- triclinic Bi$_{4}$CN$_{35}$ (space group P1): DD-r2SCANH calculated gap between filled and empty levels 2.424 eV, largest spin moment on one atom 0.269 μB
- monoclinic SrPSe$_{3}$ (100) surface (space group P2$_{1}$/c), t$_{film}$ = 11.5 Å: HSE06 hybrid DFT (remark: doubtful: it includes the strain energy of another functional's geometry) surface energy 0.20 J/m²